Calculated properties

DFT-LDA predicts that the (010) facet of FeNiB₂ (P2₁/m) (4.5 Å film) (remark: doubtful) has a work function of 5.43 eV.
rSCAN predicts that a (001) film of IrGe (about 9 Å thick, with Pb for the outermost Ge) has a work function of 4.41 eV.
HSE predicts that the (001) facet of W₂MoSi₆ (C222) (6.6 Å film) has a work function of 4.42 eV.
r²SCAN predicts that As replacing Se (next to 1 Mo and 2 Ta) in a sheet of TaMoSe₄ (1 in 24) has a work function of 5.57 eV.
r²SCAN predicts that the (100) facet of WTiO₄ (I4̄m2) (3.9 Å film) has a work function of 3.88 eV.
GGA-PBEsol gives the (111) facet of L12 ScIr₃ (Pm3̄m) (11.2 Å film) a work function of 4.61 eV.
GGA-PBE predicts that the (112̄0) facet of 6R-calcium disilicide (9.7 Å film) has a work function of 3.64 eV.
DFT-LDA gives the (11-20) surface of CuSi2P3 (P3m1) (5.6 Å film) a work function of 5.15 eV.
DFT-LDA gives the (100) surface of PtPdF8 (C2) (10.1 Å film) a work function of 8.87 eV.
Measurements on Ti (hcp, P63/mmc) find a work function of 4.33 eV. r²SCAN gives the (001) facet of fcc titanium (6.2 Å film) a work function of 3.95 eV.
GGA-PBE gives the (11-20) surface of CoFe (R-3m) (6.3 Å film) a work function of 4.23 eV.
r²SCAN gives the (010) facet of HfWO₄ (Cmmm) (3.5 Å film) a work function of 4.78 eV.
GGA-PBEsol gives a neutral Bi-on-Te antisite defect (site 4 of 4) in a sheet of Bi₂InSbS₂Te₄ (20-atom cell) (remark: doubtful) a work function of 4.97 eV.
GGA-PBE predicts that the (110) surface of NbTaC2 (P4/mmm) (6.7 Å film) has a work function of 3.49 eV.
GGA-PBE predicts that the (010) facet of CoNiB₂ (Pmc2₁) (11.7 Å film) has a work function of 4.99 eV.
rVV10 gives a two-dimensional structure of Ta₃NbS₈ (P3̄m1) (1 layer) a work function of 5.34 eV.